{"formula": "CaLa₂Cu₄Si₄", "sg": "#71", "xc": "DFT-r2SCAN", "plasma energy ħω_p [eV]": 3.16, "rms Fermi velocity ⟨v_F²⟩^(1/2) [×10⁵ m/s]": 4.24, "ρλ [×10⁻¹⁶ Ω m²]": 23.2, "minimum plasma frequency [eV]": 2.20, "largest intraband plasma frequency [eV]": 3.89, "resistivity–mean free path product along the best axis [×10⁻¹⁶ Ω m²]": 17.1}
{"formula": "BaPdZn₂", "sg": "#166", "xc": "DFT-r2SCAN", "plasma energy ħω_p [eV]": 4.77, "rms Fermi velocity ⟨v_F²⟩^(1/2) [×10⁵ m/s]": 6.34, "ρλ [×10⁻¹⁶ Ω m²]": 15.4, "minimum plasma frequency [eV]": 2.64, "largest intraband plasma frequency [eV]": 5.54, "resistivity–mean free path product along the best axis [×10⁻¹⁶ Ω m²]": 12.1}
{"formula": "AlB2-type CaGa₂", "xc": "DFT-r2SCAN", "plasma energy ħω_p [eV]": 4.48, "rms Fermi velocity ⟨v_F²⟩^(1/2) [×10⁵ m/s]": 6.14, "ρλ [×10⁻¹⁶ Ω m²]": 16.4, "minimum plasma frequency [eV]": 4.34, "largest intraband plasma frequency [eV]": 4.56, "resistivity–mean free path product along the best axis [×10⁻¹⁶ Ω m²]": 15.9}
{"formula": "Y₈SbAs₃Te₄", "sg": "#166", "xc": "r2SCAN+rVV10", "plasma energy ħω_p [eV]": 3.49, "rms Fermi velocity ⟨v_F²⟩^(1/2) [×10⁵ m/s]": 5.97, "ρλ [×10⁻¹⁶ Ω m²]": 25.4, "minimum plasma frequency [eV]": 2.82, "largest intraband plasma frequency [eV]": 3.78, "resistivity–mean free path product along the best axis [×10⁻¹⁶ Ω m²]": 21.8}
{"formula": "NdPt₂B", "sg": "#180", "xc": "DFT-r2SCAN", "plasma energy ħω_p [eV]": 2.24, "rms Fermi velocity ⟨v_F²⟩^(1/2) [×10⁵ m/s]": 3.57, "ρλ [×10⁻¹⁶ Ω m²]": 39.7, "minimum plasma frequency [eV]": 1.98, "largest intraband plasma frequency [eV]": 2.67, "resistivity–mean free path product along the best axis [×10⁻¹⁶ Ω m²]": 26.9}
{"formula": "Co₅ZnGe₃", "sg": "#193", "xc": "DFT-r2SCAN", "plasma energy ħω_p [eV]": 3.08, "rms Fermi velocity ⟨v_F²⟩^(1/2) [×10⁵ m/s]": 3.19, "ρλ [×10⁻¹⁶ Ω m²]": 21.2, "minimum plasma frequency [eV]": 2.83, "largest intraband plasma frequency [eV]": 3.51, "resistivity–mean free path product along the best axis [×10⁻¹⁶ Ω m²]": 14.3}
{"formula": "La8Te", "sg": "P-62m", "xc": "DFT-r2SCAN", "plasma energy ħω_p [eV]": 2.19, "rms Fermi velocity ⟨v_F²⟩^(1/2) [×10⁵ m/s]": 2.28, "ρλ [×10⁻¹⁶ Ω m²]": 25.7, "minimum plasma frequency [eV]": 2.03, "largest intraband plasma frequency [eV]": 2.48, "resistivity–mean free path product along the best axis [×10⁻¹⁶ Ω m²]": 20.8}
{"formula": "In₂Se", "sg": "#141", "xc": "r2SCAN+rVV10", "plasma energy ħω_p [eV]": 2.98, "rms Fermi velocity ⟨v_F²⟩^(1/2) [×10⁵ m/s]": 5.85, "ρλ [×10⁻¹⁶ Ω m²]": 39.8, "minimum plasma frequency [eV]": 2.84, "largest intraband plasma frequency [eV]": 3.24, "resistivity–mean free path product along the best axis [×10⁻¹⁶ Ω m²]": 37.5}
{"formula": "MnPdP", "sg": "P-62m", "xc": "DFT-r2SCAN", "plasma energy ħω_p [eV]": 1.88, "rms Fermi velocity ⟨v_F²⟩^(1/2) [×10⁵ m/s]": 2.16, "ρλ [×10⁻¹⁶ Ω m²]": 32.6, "minimum plasma frequency [eV]": 1.61, "largest intraband plasma frequency [eV]": 2.32, "resistivity–mean free path product along the best axis [×10⁻¹⁶ Ω m²]": 22.6}
{"formula": "Zr₂VNi₄As₄", "sg": "#6", "xc": "DFT-r2SCAN", "plasma energy ħω_p [eV]": 1.46, "rms Fermi velocity ⟨v_F²⟩^(1/2) [×10⁵ m/s]": 1.89, "ρλ [×10⁻¹⁶ Ω m²]": 45.9, "minimum plasma frequency [eV]": 1.11, "largest intraband plasma frequency [eV]": 1.73, "resistivity–mean free path product along the best axis [×10⁻¹⁶ Ω m²]": 35.6}
{"formula": "ordered Mg₁.₅Hg₀.₅Pt", "sg": "#123", "xc": "DFT-r2SCAN", "plasma energy ħω_p [eV]": 7.18, "rms Fermi velocity ⟨v_F²⟩^(1/2) [×10⁵ m/s]": 11.4, "ρλ [×10⁻¹⁶ Ω m²]": 11.5, "minimum plasma frequency [eV]": 6.70, "largest intraband plasma frequency [eV]": 8.06, "resistivity–mean free path product along the best axis [×10⁻¹⁶ Ω m²]": 9.84}
{"formula": "La₂Rh₂Zn", "sg": "#71", "xc": "DFT-r2SCAN", "plasma energy ħω_p [eV]": 4.08, "rms Fermi velocity ⟨v_F²⟩^(1/2) [×10⁵ m/s]": 4.26, "ρλ [×10⁻¹⁶ Ω m²]": 13.7, "minimum plasma frequency [eV]": 3.74, "largest intraband plasma frequency [eV]": 4.68, "resistivity–mean free path product along the best axis [×10⁻¹⁶ Ω m²]": 10.5}
{"formula": "Ta₅Mn", "sg": "#123", "xc": "DFT-r2SCAN", "plasma energy ħω_p [eV]": 6.40, "rms Fermi velocity ⟨v_F²⟩^(1/2) [×10⁵ m/s]": 5.70, "ρλ [×10⁻¹⁶ Ω m²]": 7.19, "minimum plasma frequency [eV]": 4.18, "largest intraband plasma frequency [eV]": 7.26, "resistivity–mean free path product along the best axis [×10⁻¹⁶ Ω m²]": 5.58}
{"formula": "HfMnB₄", "sg": "#191", "xc": "DFT-r2SCAN", "plasma energy ħω_p [eV]": 2.96, "rms Fermi velocity ⟨v_F²⟩^(1/2) [×10⁵ m/s]": 4.91, "ρλ [×10⁻¹⁶ Ω m²]": 29.7, "minimum plasma frequency [eV]": 2.22, "largest intraband plasma frequency [eV]": 3.26, "resistivity–mean free path product along the best axis [×10⁻¹⁶ Ω m²]": 24.5}
{"formula": "YCuSb2", "sg": "P4/nmm", "xc": "DFT-r2SCAN", "plasma energy ħω_p [eV]": 5.04, "rms Fermi velocity ⟨v_F²⟩^(1/2) [×10⁵ m/s]": 8.61, "ρλ [×10⁻¹⁶ Ω m²]": 19.8, "minimum plasma frequency [eV]": 2.16, "largest intraband plasma frequency [eV]": 5.98, "resistivity–mean free path product along the best axis [×10⁻¹⁶ Ω m²]": 14.7}
{"formula": "ZnIn2GaSn2", "sg": "Ibam", "xc": "DFT-r2SCAN", "plasma energy ħω_p [eV]": 6.61, "rms Fermi velocity ⟨v_F²⟩^(1/2) [×10⁵ m/s]": 9.87, "ρλ [×10⁻¹⁶ Ω m²]": 11.6, "minimum plasma frequency [eV]": 6.24, "largest intraband plasma frequency [eV]": 7.03, "resistivity–mean free path product along the best axis [×10⁻¹⁶ Ω m²]": 10.3}